Computed values

DD-PBE0 on HSE06 geometries gives the scandium–tantalum complex (Sc_Hf–Ta_Hf) in HZO (space group #7) (polar orthorhombic phase, Hf and Zr in alternate (001) planes, charge -1, spin 1/2, about C1 symmetry, nucleus: Ta with 7 O at 2.04 to 2.28 Å, part of the defect and with the most spin) (remark: transition-metal guests' couplings missed their lab check; much of the isotropic part may be the PAW potential's error; the PAW potential made test molecules' isotropic parts too large; the orbital term is left out, and may be large; the isotropic part lacks core polarization) an isotropic part a_iso of the ¹⁸¹Ta hyperfine tensor of -529 MHz.